Computed values

compound & system & theory & quadrupole coupling constant CQ(²⁷Al) [MHz] & Voronoi spin population of the atom [electrons] \\
\hline
aluminum nitride AlN & Ru-for-Al substitution (Ru_Al), charge +2, spin 1/2, about Cs symmetry, nucleus: Al with 4 N at 1.85 to 2.01 Å, 3.03 Å from the atom with the most spin & DD-PBE0 on HSE06 geometries & 13.0 & 0.012 \\
corundum (Al2O3) & Al-site vacancy neighboring a Ca-for-Al substitution (V_Al–Ca_Al), charge -3, spin 1/2, about C1 symmetry, nucleus: Al with 6 O at 1.83 to 1.97 Å, part of the defect, 3.7 Å from the atom with the most spin & PBEsol on HSE06 geometries & -6.67 & 0.000 \\